First-principles data

When the (101) surface of Pd5ZnP (P4/mmm) (ending in half a plane of Pd over Pd and Pd) is calculated with r²SCAN, the workfunction is 4.53 eV. We ran r²SCAN on the (111) surface plane of full-Heusler Ni<sub>2</sub>SnZr (terminated by Zr over Ni) and found that its workfunction is 2.87 eV. We ran r²SCAN on the (100) surface plane of C15 CaNi<sub>2</sub> (terminated by half a layer of Ca over 2 Ni) and found that its workfunction is 3.02 eV. We ran r²SCAN on the (110) surface plane of A15 AlNb<sub>3</sub> (terminated by half a layer of Nb over Nb and Al) and found that its workfunction is 4.00 eV. When the (111) surface plane of L21 InNi<sub>2</sub>Zr (terminated by half a layer of In over Ni) is calculated with r²SCAN, the workfunction is 4.56 eV. When the (111) surface of Ti6Ga2O (Fm-3m) (ending in O over Ti3Ga) is calculated with r²SCAN, the workfunction is 4.43 eV. We ran r²SCAN on the (010) surface plane of ordered ScSe<sub>0.25</sub>S<sub>0.75</sub> (Cmmm) (terminated by Sc<sub>2</sub>SeS over Sc) and found that its workfunction is 2.93 eV. When the (02-21) surface plane of CaO<sub>6</sub>RhSr<sub>3</sub> (R-3c) (terminated by O (out of SrCaO<sub>2</sub>) over O and Sr) is calculated with r²SCAN, the workfunction is 3.72 eV. When the (100) surface plane of InTe<sub>5</sub> (Cm) (terminated by Te over Te and In) is calculated with r²SCAN+rVV10, the workfunction is 4.20 eV. When the (111) surface plane of A15 AlMo<sub>3</sub> (Pm-3n) (terminated by 3 Mo over Al) is calculated with r²SCAN, the workfunction is 3.99 eV. We ran r²SCAN on the (110) surface of Ta2CrB2 (P4/mbm) (ending in B over Ta2B2) and found that its workfunction is 4.98 eV. When the (011) surface plane of LaRh<sub>5</sub>Si<sub>2</sub> (Immm) (terminated by Rh over Si) is calculated with r²SCAN, the workfunction is 4.56 eV.